r²SCAN gives CsTi2OTe2 in P4/mmm a net spin moment of 0.00 μB per atom. r²SCAN gives Ca2NiH6 in Fm-3m a net spin moment of 0.00 μB per atom. r²SCAN predicts that W6Co6Be in R-3m has a net spin moment of 0.00 μB per atom. r²SCAN gives Tc3Ir in P63/mmc a net spin moment of 0.00 μB per atom. r²SCAN predicts that Ta2Co2NiSi in C2/m has a net spin moment of 0.22 μB per atom. r²SCAN predicts that LaRuAsH in P4/nmm has a net spin moment of 0.00 μB per atom. r²SCAN gives Li3BAs2Se8 in P-4 a net spin moment of 0.00 μB per atom. r2SCAN+D4 predicts that PH2F3 in Cmc21 has a net spin moment of 0.00 μB per atom.